At the CCSD(T)//PBE0-D3(BJ) level, the gas-phase reaction ZrCl(NMe2)3 → Zr(NMe2)3 + Cl (remark: not checked against measurements) shows a bond dissociation enthalpy at 298 K of 521.7 kJ/mol. At the LDA + Kubo-Greenwood on PBEsol geometries level, Ti54C36N10 in amorphous form (melt-quenched, atoms at rest) (remark: the same calculation in r2SCAN missed its lab check on glasses; some light atoms bonded to each other; a learned potential made the glass) shows a residual resistivity of 233 μΩ cm. At the r2SCAN meta-GGA level, the Σ11 (332)[1-10] symmetric tilt grain boundary in diamond-cubic Si (remark: not checked against measurements; may depend on the cell's size) shows a grain boundary energy of 0.437 J/m² and an excess volume per area of 0.03 Å. According to DFT (PBEsol), Ru(0001) with Zr in a quarter of its top layer (remark: the added element's arrangement is assumed) has a work function of 4.39 eV.